HISS predicts that an O vacancy near the interface of nitrided SiO2 on the polar faces of 4H-SiC (3.9 Å into the amorphous SiO2 from interface 1, the Si face, (0001), of 4H-SiC against nitrided SiO2, at a site bonded to 2 Si) (remark: one site in one model; a metastable level in HSE06; not converged with the cell's size; the same calculation in HSE06 missed its lab check) has a position of the +2/+1 charge transition level relative to the valence-band maximum of 4H-SiC of 1.30 eV.